VWCu<sub>2</sub> (space group #2); DFT (r2SCAN) (remark: the magnetic order is undecided); magnetic moment per atom 0.03 μB per atom
Cu<sub>2</sub>MnV<sub>3</sub>S<sub>8</sub> (space group #166); r2SCAN+rVV10; magnetic moment per atom 0.57 μB per atom
Sc<sub>3</sub>AsSe<sub>6</sub> (space group #1); r2SCAN+rVV10; magnetic moment per atom 0.00 μB per atom
CuSnP (space group P3m1); r2SCAN+rVV10; magnetic moment per atom 0.00 μB per atom
Ba<sub>3</sub>H<sub>5</sub> (space group #193); DFT (r2SCAN) (remark: the magnetic order is undecided); magnetic moment per atom 0.11 μB per atom
Rb<sub>8</sub>Sr<sub>6</sub>Lu<sub>6</sub>SnTe<sub>7</sub>O<sub>42</sub> (space group #148); DFT (r2SCAN); magnetic moment per atom 0.00 μB per atom
TmAl<sub>3</sub>C<sub>3</sub> (space group #194); DFT (r2SCAN) (remark: 4f moments left out); magnetic moment per atom 0.00 μB per atom
WFeSi2 (space group P4/nmm); DFT (r2SCAN); magnetic moment per atom 0.60 μB per atom
Ho4Os7Si6 (space group Im-3m); DFT (r2SCAN) (remark: 4f moments left out); magnetic moment per atom 0.00 μB per atom
Co<sub>2</sub>Hf<sub>2</sub>NbN<sub>5</sub> (space group #10); DFT (r2SCAN); magnetic moment per atom 0.00 μB per atom
NdPd3H4 (space group Fm-3m); r2SCAN+rVV10 (remark: 4f moments left out); magnetic moment per atom 0.00 μB per atom
ZrCo<sub>3</sub>Ge<sub>3</sub> (space group #12); DFT (r2SCAN); magnetic moment per atom 0.00 μB per atom
FeCrTe5 (space group P21/c); r2SCAN+rVV10 (remark: the magnetic order is undecided); magnetic moment per atom 0.43 μB per atom
CrNbRuSe<sub>6</sub> (space group #1); r2SCAN+rVV10 (remark: the magnetic order is undecided); magnetic moment per atom 0.00 μB per atom
KAg<sub>2</sub>NbSe<sub>4</sub> (space group #40); HSEsol; magnetic moment per atom 0.00 μB per atom
Pd<sub>5</sub>Te<sub>4</sub> (space group #14); r2SCAN+rVV10; magnetic moment per atom 0.00 μB per atom
TiTaC (space group #11); DFT (r2SCAN); magnetic moment per atom 0.00 μB per atom
ScNbO<sub>3</sub> (space group #148); DFT (r2SCAN) (remark: the magnetic order is undecided); magnetic moment per atom 0.07 μB per atom
Ca<sub>2</sub>TaWO<sub>6</sub> (space group #14); DFT (r2SCAN); magnetic moment per atom 0.00 μB per atom
BaY<sub>2</sub>TiO<sub>6</sub> (space group #193); DFT (r2SCAN); magnetic moment per atom 0.00 μB per atom
Ru<sub>3</sub>Pt<sub>3</sub>Ga (space group #2); DFT (r2SCAN); magnetic moment per atom 0.00 μB per atom
CsIn4Bi3 (space group P-3m1); r2SCAN+rVV10; magnetic moment per atom 0.00 μB per atom
NiGa (space group #191); DFT (r2SCAN); magnetic moment per atom 0.00 μB per atom
Ba5GeN2 (space group Pm); DFT (r2SCAN); magnetic moment per atom 0.00 μB per atom
Li<sub>2</sub>Sc<sub>3</sub>P<sub>3</sub>S (space group #123); DFT (r2SCAN); magnetic moment per atom 0.00 μB per atom
Au<sub>2</sub>RuO<sub>6</sub> (space group #68); DFT (r2SCAN); magnetic moment per atom 0.00 μB per atom
SiBr (space group #164); DFT (r2SCAN); magnetic moment per atom 0.00 μB per atom
Mn<sub>2</sub>VS<sub>3</sub> (space group #8); r2SCAN+rVV10; magnetic moment per atom 0.00 μB per atom
PrEuTiO4 (space group Pccn); r2SCAN+U (remark: 4f moments left out; the magnetic order is undecided); magnetic moment per atom 0.00 μB per atom
KMn<sub>4</sub>GaSe<sub>2</sub> (space group #123); DFT (r2SCAN); magnetic moment per atom 0.00 μB per atom
Mg<sub>6</sub>Bi<sub>3</sub>As (space group #148); DFT (r2SCAN); magnetic moment per atom 0.00 μB per atom
PdTa2O7 (space group Cmmm); r2SCAN+rVV10; magnetic moment per atom 0.00 μB per atom